1. cubic W2Rh [Fd-3m, #227]: HSE06 (remark: without LO-TO splitting) maximum zone-center phonon frequency (no LO-TO splitting) 226 1/cm
2. hexagonal KBeP [P-6m2, #187]: PBEsol (remark: without LO-TO splitting) maximum zone-center phonon frequency (no LO-TO splitting) 613 1/cm